First-principles data

Task: estimate the HSE06 (partly with r²SCAN force constants) + T-matrix result for the point defect Cu_Al in zinc blende aluminium phosphide (space group F-43m) (defect charge of -2) (remark: not checked against measurements; the defect's scattering is probably a little low; a charged defect's resonance can depend on the cell's size).
Answer: first (lowest) phonon-scattering resonance frequency, from phase shifts, whether sharp or broad 2.8 THz

Task: estimate the PBEsol (partly with r²SCAN force constants) + T-matrix result for the point defect S_O in periclase (magnesia) (charge state q = 0) (remark: not checked against measurements).
Answer: first (lowest) phonon-scattering resonance frequency, from phase shifts, whether sharp or broad 6.7 THz

Q: What does HSE06 (partly with r²SCAN force constants) + T-matrix give for K on Si's site in 3C-SiC (space group F-43m) (charge +1, 2 unpaired electrons) (remark: not checked against measurements; the defect's scattering is probably a little low; a charged defect's resonance can depend on the cell's size; leaves out scattering by the defect's spin or reorientation)?
A: The first (lowest) phonon-scattering resonance frequency, from phase shifts, whether sharp or broad is 4.7 THz.

Task: estimate the HSE06 (partly with r²SCAN force constants) + T-matrix result for the point defect Cr_In in bixbyite indium(III) oxide (space group Ia-3) (In site with C2 symmetry, neutral charge state, 3 unpaired electrons) (remark: not checked against measurements; leaves out scattering by the defect's spin or reorientation).
Answer: first (lowest) phonon-scattering resonance frequency, from phase shifts, whether sharp or broad 4.7 THz

Q: What does HSE06 (partly with r²SCAN force constants) + T-matrix give for N on C's site in C (space group Fd-3m) (neutral, 1 unpaired electron) (remark: not checked against measurements; leaves out scattering by the defect's spin or reorientation; from a small supercell, whose images affect the defect strongly)?
A: The first (lowest) phonon-scattering resonance frequency, from phase shifts, whether sharp or broad is 26 THz.